Calculated properties

[r2SCAN with HSE06 band edges] ordered Sr0.25Ca0.75HfO3 (Pm), Sr on the Ca site (Sr_Ca), Wyckoff position 1b at (0.5, 0.5, 0.41), most favourable chemical potential limit for the defect: formation energy at the VBM for charge state 0 = 0.06 eV